Simulation summary

formula & symmetry & method & magnetic moment per atom [μ_B/atom] \\
\hline
Ra$_2$PbSn$_2$S$_5$ & Pc & r2SCAN+rVV10 & 0.00 \\
LaZn$_3$N$_3$ & P6$_3$/mmc & hybrid DFT (HSE06) & 0.00 \\
ZrCuGe & Pnma & DFT (r2SCAN) & 0.00 \\
V$_2$CrH$_6$ & Immm & DFT (r2SCAN) & 0.00 \\
CsCuF$_5$ & Immm & DFT (r2SCAN) & 0.00 \\
Sb2S3 & C2/m & r2SCAN+rVV10 & 0.00 \\
Na$_5$BO$_4$ & Pmmn & DFT (PBE) & 0.00 \\
Li2FeScO4 & Imma & r2SCAN+U & 0.00 \\
V$_3$GeN & Cmcm & DFT (r2SCAN) & 0.00 \\
VO(OH) & P$\bar{1}$ & r2SCAN+U+rVV10 & 0.00 \\
Lu2Hf5O13 & C2 & hybrid DFT (HSE06) & 0.00 \\
LaGdAu$_2$ & Fm$\bar{3}$m & DFT (r2SCAN) & 0.00 \\